Relaxed structures from a DFT study of HBr adsorbed on GaAs(100)-(2×2), ending in As dimers with one H each

They can include metastable forms and reference structures, such as a clean host or a free molecule. Learned potentials proposed many of the starting structures, and made any amorphous part.

A slab (As40BrGa32H9), relaxed in r2SCAN+rVV10 with the first 36 atoms held:
82
Lattice="11.2952 0 0 0 11.2952 0 0 0 31" pbc="T T F"
H 3.93 3.989 5
H 10.189 4.482 5
H 9.578 9.637 5
H 4.541 10.13 5
As 6.582 0.918 6.049
As 1.889 1.906 6.049
As 0.935 6.565 6.049
As 7.537 7.554 6.049
As 3.645 3.647 6.444
As 10.473 4.824 6.444
As 9.293 9.295 6.444
As 4.826 10.472 6.444
Ga 2.819 0.202 7.573
Ga 5.653 2.621 7.573
Ga 0.199 2.83 7.589
Ga 2.625 5.642 7.589
Ga 8.466 5.85 7.573
Ga 0.005 8.269 7.573
Ga 5.846 8.477 7.589
Ga 8.273 11.289 7.589
As 9.883 1.412 8.899
As 7.059 4.236 8.864
As 4.236 7.059 8.899
As 1.412 9.883 8.864
As 4.236 1.412 9.125
As 9.883 7.059 9.125
As 1.412 4.236 9.158
As 7.059 9.883 9.158
Ga 0 0 10.434
Ga 5.648 0 10.434
Ga 2.824 2.824 10.434
Ga 8.471 2.824 10.434
Ga 0 5.648 10.434
Ga 5.648 5.648 10.434
Ga 2.824 8.471 10.434
Ga 8.471 8.471 10.434
As 4.288 4.191 11.839
As 9.833 4.278 11.841
As 9.934 9.841 11.839
As 4.182 9.928 11.84
As 1.452 1.364 11.852
As 7.019 1.462 11.855
As 7.102 7.009 11.851
As 1.371 7.11 11.854
Ga 8.497 0.006 13.117
Ga 11.271 2.817 13.117
Ga 2.846 5.65 13.112
Ga 5.628 8.47 13.108
Ga 5.647 2.847 13.402
Ga 8.468 5.623 13.399
Ga 0.006 8.501 13.4
Ga 2.816 11.271 13.401
As 1.414 4.233 14.442
As 7.058 9.885 14.438
As 9.893 1.403 14.488
As 4.242 7.057 14.47
As 4.23 1.411 14.87
As 7.06 4.234 14.904
As 9.878 7.068 14.865
As 1.408 9.889 14.91
Ga 11.262 0.231 16.132
Ga 8.497 2.577 16.093
Ga 2.577 2.851 16.077
Ga 0.208 5.598 16.054
Ga 5.626 5.894 16.094
Ga 2.871 8.249 16.08
Ga 8.231 8.515 16.072
Ga 5.881 11.258 16.067
As 10.47 3.643 17.223
As 3.652 4.817 17.221
As 4.84 9.288 17.226
As 9.27 10.48 17.235
As 7.528 0.917 17.624
As 0.922 1.919 17.645
As 1.903 6.547 17.57
As 6.582 7.558 17.626
H 10.154 4.009 18.655
H 3.951 4.492 18.666
H 4.518 9.629 18.66
H 9.568 10.133 18.672
H 1.626 8.336 18.975
Br 1.351 9.738 19.302
